Calculated properties

Y₃CoO₆ (Cmc2₁), (221) surface plane / r²SCAN (remark: may be polar) / surface energy 1.05 J/m2